Crystal & Case & Functional & Remark & Result \\
\hline
reaction Ru(CH3)Cp(CO)2* → Ru(CH2)Cp(CO)2* + H* on Ru(0001) precovered with 10.1 O per nm² & A = 1.59 nm² & harmonic transition-state theory on RPBE//rev-vdW-DF2 & may be too fast, as any rise to the separated fragments isn't counted; the reactant is unbound in this method, so this means little & log10 of the forward rate constant in s⁻¹ (200 °C) 11.8; log10 of the forward rate constant in s⁻¹ (300 °C) 12.4; log10 of the forward rate constant in s⁻¹ (400 °C) 12.8 \\
dissociation of adsorbed 1,3-cyclohexadiene into adsorbed cyclo[CH$_2$CHCHCHCHCH] and adsorbed H on Ir(100) & chd: 1,3-cyclohexadiene & harmonic transition-state theory on RPBE//rev-vdW-DF2 & - & log10 of the forward rate constant in s⁻¹ (200 °C) 11.3; log10 of the forward rate constant in s⁻¹ (300 °C) 11.6; log10 of the forward rate constant in s⁻¹ (400 °C) 11.8; log10 of the backward rate constant in s⁻¹ (300 °C, per site at unit coverages) 4.1; log10 of the reaction probability per collision from the gas (300 °C) 0.0 \\
loss of one H atom from a ligand of adsorbed Rh(acac)2 yielding Rh(CH$_3$C(O)CHC(CH$_2$)O)(acac)* and H* on Rh(100) & acac: acetylacetonate & harmonic transition-state theory on optB88-vdW//rev-vdW-DF2 & the same calculation in rev-vdW-DF2 missed its lab check on barriers & log10 of the forward rate constant in s⁻¹ (200 °C) 9.8; log10 of the forward rate constant in s⁻¹ (300 °C) 10.3; log10 of the forward rate constant in s⁻¹ (400 °C) 10.6; log10 of the backward rate constant in s⁻¹ (300 °C, per site at unit coverages) 6.6 \\
reaction Mo(acac)3* → Mo(acac)2* + acac* on Mo(110) precovered with 3.4 C$_2$H$_5$ per nm² & 1.75 nm² cell, acac: acetylacetonate & harmonic transition-state theory on RPBE//rev-vdW-DF2 & may be too fast, as any rise to the separated fragments isn't counted; the reactant is unbound in this method, so this means little & log10 of the forward rate constant in s⁻¹ (200 °C) 13.0; log10 of the forward rate constant in s⁻¹ (300 °C) 13.1; log10 of the forward rate constant in s⁻¹ (400 °C) 13.1 \\